[r2SCAN] LaAlO3 (lanthanum aluminum oxide) (Cmcm, orthorhombic), at 300 K: κL ∥ a (within one 100 nm grain) = 2.2 W/mK, κL along b in a single 100 nm grain = 2.5 W/mK, c-axis κph within one 100 nm crystallite = 3.2 W/mK
[r2SCAN] Ti3O3N2 (Cm, monoclinic) (remark: signs depend on the cell's orientation): piezoelectric coefficient e31 = 0.26 C/m², piezoelectric coefficient e32 = 0.43 C/m², piezoelectric coefficient e33 = 1.23 C/m², piezoelectric coefficient e35 = 0.05 C/m²
[r2SCAN] Ba5Al5Pb (P-6m2): λep = 0.31, relative contribution of the three lowest phonon branches to λ = 17 %, Tc = 0.00 K, superconducting Tc from anisotropic theory = 0.00 K, Sommerfeld constant γ including the electron-phonon factor (1 + λ) = 8.1 mJ/(K² mol of formula units), density of states at the Fermi level for both spins = 0.24 per eV per atom
[r2SCAN+U and HSE06] GdVO3 (gadolinium vanadium oxide) (P-1, triclinic): vibrational frequency with the highest IR intensity = 364 cm^-1, absolute infrared intensity of the most intense band = 1111 km/mol, total integrated IR intensity = 4835 km/mol, wavenumber of the highest-lying longitudinal polar phonon = 691 cm^-1